Computed values

[r²SCAN] amorphous Ga-Zn oxide (Ga:Zn = 1:2), Ga atom (bonded to 4 O; 3.21 Å from the defect) at an O vacancy (charge +2; the missing O was bonded to 1 Ga and 2 Zn; nearest metals Zn at 2.0 Å, Ga at 2.0 Å, Zn at 2.2 Å, Ga at 3.2 Å and Zn at 3.2 Å) (remark: not checked against measurements; a learned potential made the glass; includes a lasting rearrangement of the glass; without the cell's charged background, about 0.2 eV higher per unit of positive charge; with the core hole its sign may differ): initial-state Ga 1s core-level binding energy shift relative to the Ga average in the defect-free film = 0.01 eV, Ga 1s BE shift (initial state only, same atom, defective minus pristine) = 0.21 eV
[r²SCAN + harmonic transition-state theory] O3≡Si• dangling bond near the SiO2/Si(001) interface, 3.1 Å into the amorphous SiO2 from interface 1, total charge 0, reaction: Si-H + H2O → Si-OH + H2 (remark: one path at one site in one model; only H's modes are counted; no tunnelling; not checked against measurements): KIE (kH/kD) of the forward reaction at 125 °C = 3.8, KIE (kH/kD) of the forward reaction at 400 °C = 2.5, ratio of reverse rate constants for H and D, kr(H)/kr(D), at 125 °C = 1.4, ratio of reverse rate constants for H and D, kr(H)/kr(D), at 400 °C = 1.7
[RPBE ΔSCF on r²SCAN+rVV10 geometries] pristine Mo(110), N atom (bonded to 2 C and Si, and to Mo of the surface) of intact adsorbed SiH3(NEt2), surface coverage 0.89 nm⁻² (remark: not checked against measurements; at best metastable, as a reacted form is lower): core-level N 1s binding-energy shift (relative to N bonded to 2 C and Si in gaseous SiH3(NEt2), after adding the adsorbate-free surface's work function) = -0.77 eV
[r²SCAN+rVV10] Ge(111), with one H on each top Ge atom, etch step I(g) → I (on its neighbour Ge), with the surface's Ge-Ge parted (the first reaction of I• near the Ge-Ge back bond of (*Ge)GeI3; once the site has reacted with 2 HI), 1.25 nm² cell (remark: without the halogen atom's spin-orbit coupling): ZPE correction to the adsorption energy before reaction = 0 eV
[r²SCAN+rVV10] α-AlF3(01-12) at the hexacoordinated surface site, reaction Al* + 3 F* + 2 C2H6(g) → Al vacancy + AlF(C2H5)2(g) + 2 HF(g) at a top Al atom (originally bonded to 6 F), simulation cell with a 1.92 nm² cross-section parallel to the surface (remark: this method missed its lab check on which materials etch): overall reaction energy per removed atom = 9.77 eV
[PBEsol ΔSCF on r²SCAN+rVV10 geometries] hydroxylated monoclinic HfO2(-111) surface (2.3 terminal OH/nm², 2.3 bridging OH/nm²), C atom (bonded to 3 H and C; 1.9 Å above the adsorbate-free surface's top heavy atom; one of 7 alike) of intact adsorbed Hf(NEt2)4, surface coverage 0.57 nm⁻² (remark: its lab check passed, but had no case like this; at best metastable, as a reacted form is lower): C 1s core ionization energy (relative to the vacuum level of the surface with no adsorbate, calibrated using one experimental peak) = 289.21 eV
[ωB97M-V//ωB97X-D3(BJ)] gaseous Cr(C2H4)(CO)5⁻, in loosely held pieces, anion of: pentacarbonyl(ethylene)chromium: lowest-energy spin multiplicity = 2
[DD-RSH-CAM] YAl3N4 [Cm], Mn on Al's site, an ordered alloy, on the 2a site with 4 N neighbours at a mean 1.95 Å (remark: this method missed its lab check on levels): emission bandwidth at 300 K for electron capture by a center of charge 0 = 0.63 eV
[CCSD(T)//ωB97X-D3(BJ)] gas-phase dissociative ionization e⁻ + AsMe2(tBu) → AsMe2 + tBu⁺ + 2 e⁻ (remark: not checked against measurements): 0 K thermochemical limit for the reaction = 9.33 eV
[ωB97M-V/C-PCM//B3LYP-D4] aqueous cleavage of the Si-O bond of Si-OH at a corner of the cube Si8O12, whose other corners bear H (a cluster model of SiO2) by water (helped by H3PO4), with 3 extra explicit water molecules and 1 M etchant, via an associative route (remark: this method missed its lab check): G_rel of the reactant complex (RC) at 25 °C, with the infinitely separated reactants set to zero = 19.3 kJ mol⁻¹, Gibbs free energy of the first transition state (Si-O bond formation and 2 H transfers) relative to the separated reactants at 25 °C = 87.7 kJ mol⁻¹, G(TS2) − G(separated reactants) for the Si–O bond-breaking step at 25 °C = 70.1 kJ mol⁻¹, Gibbs free energy of the product complex relative to the separated reactants at 25 °C = 22.9 kJ mol⁻¹
[r²SCAN] amorphous InZnO_x (In/Zn = 1/1), In atom (bonded to 6 O; 3.81 Å from the defect) at an O vacancy with one H 4.2 Å away (charge +1; as H on metal; the missing O was bonded to 3 In and 1 Zn; the metals nearest to the vacant site are In at 2.0 Å, In at 2.3 Å, In at 2.5 Å, Zn at 2.6 Å and Zn at 2.6 Å) (remark: such values missed their lab check, which had only other elements; a learned potential made the glass): quadrupole coupling constant C_Q of ¹¹⁵In = -94 MHz, EFG asymmetry parameter η = 0.33
[HSE06] Ga-site vacancy with H added, near the interface of pseudomorphic Al0.25Ga0.75N on GaN(0001), 4.2 Å into the Al0.25Ga0.75N from interface 1, the Ga face, (0001), of GaN against Al0.25Ga0.75N (remark: one site in one model; a broken-symmetry spin state; this method missed its lab check): isotropic HFCC (14N) of the atom with the largest spin population, charge state +1 = 29.0 MHz
[PBEsol] one Pt adatom at the triangular-microfaceted B step of the Ti(0001) surface (remark: the same calculation in r2SCAN+rVV10 missed its lab check on barriers): activation energy for adatom hopping along the foot of the step = 0.046 eV, activation energy for hopping down over the step edge, starting at the upper edge = 1.504 eV, interlayer diffusion barrier by the exchange (push-out) mechanism, from the upper step edge = 0.276 eV
[r²SCAN] orthorhombic NiGe (nickel germanide) [No. 62], (001) surface plane, MnP structure type, b < a < c setting, 17.4 Å thick slab, 1×1 relaxation cell, cut across an interplanar spacing of 1.00 Å, both faces Ge-terminated, for the topmost Ge atom: z − z_bulk (z along the outward surface normal) = -0.04 Å, in-plane displacement from the bulk position = 0.01 Å, Bader charge = 0.17 e, d_min(Ge-Ni) = 2.365 Å
[LC-ωPBE-D3(BJ)/SMD//B3LYP-D4] Hf-O bond breaking by HF(aq) plus H3O⁺(aq) in HfO2 modeled as a HfF3-OHf(OH)3 cluster, 3 additional explicit water molecules, 1 M preassociated etchant, incoming ligand binds to the metal first (remark: this method missed its lab check; the change with temperature is unreliable; the metal has fewer neighbors than in many solids, so may react far more easily than its film; the metal may hold too few waters; ωB97M-V's barriers on metals are below measured ones; forms with a further bridge, which can be much lower, were left out): log10 of the per-bond transition state theory rate in s⁻¹ at 80 °C with 1 M preformed etchant complex = 5.8
[HSE06 on r²SCAN geometries] amorphous InGaZnO_x (In/Ga/Zn molar ratio 4/2/3), O atom (bonded to 1 Ga and 3 Zn; 3.30 Å from the defect) at an O vacancy holding one H (charge -1; as H on metal; the missing O was bonded to 1 In, 1 Ga and 2 Zn; nearest metals Ga at 1.7 Å, Zn at 1.9 Å, Zn at 1.9 Å, In at 2.6 Å and Ga at 3.2 Å) (remark: such values missed their lab check; a learned potential made the glass; metals trap two of the electrons, and in HSE06 such forms are almost never as stable as charge +1): ¹⁷O quadrupolar coupling constant C_Q = 2.64 MHz